nickel; LDA; magnetic moment per atom 0.61 μB per atom; vs experiment: saturation moment per atom 0.604 μB (fcc)
V2TaNbO8 (space group Imm2); PBE+U; magnetic moment per atom 0.33 μB per atom
TiVP2S6 (space group C2), sheet, 2 layers; PBE+D3(BJ) (remark: doubtful); magnetic moment per atom 0.10 μB per atom
HgMnSSe (space group P3m1); PBEsol; magnetic moment per atom 1.24 μB per atom
FeCrTe2 (10-10) (space group P-3m1), thickness t = 10.4 Å; PBEsol; magnetic moment per atom 1.02 μB per atom
YGdGe2 (space group Amm2); r2SCAN; magnetic moment per atom 1.85 μB per atom
Pd2EuSi2 (100) (space group I4/mmm), thickness t = 4.2 Å; PBEsol; magnetic moment per atom 1.39 μB per atom
holmium nitride (space group Fm-3m); LDA; magnetic moment per atom 2.00 μB per atom; vs experiment: saturation moment per atom 4.6 μB (0 K)
NiAs-type chromium monotelluride; HSE06; magnetic moment per atom 2.00 μB per atom; vs experiment: saturation moment per atom 1.25 μB (0 K)
ordered Ta0.5Nb0.5MoIr2Si2 (space group Pm); PBEsol; magnetic moment per atom 0.07 μB per atom
shandite Sn2Co3S2; r2SCAN; magnetic moment per atom 0.14 μB per atom; vs experiment: saturation moment per atom 0.124 μB (shandite, single crystal)
diiron silicide (space group I4/mmm); r2SCAN; magnetic moment per atom 1.11 μB per atom
CoRh3Ag2Cu2 (space group P1); PBEsol; magnetic moment per atom 0.36 μB per atom
FeNi (11-20) (space group R-3m), thickness t = 5.0 Å; PBE; magnetic moment per atom 1.77 μB per atom
CuCo3 (space group I4/mmm); PBEsol; magnetic moment per atom 1.23 μB per atom
Fe2MoB4 (001) (space group Immm), thickness t = 12.6 Å; PBE; magnetic moment per atom 0.34 μB per atom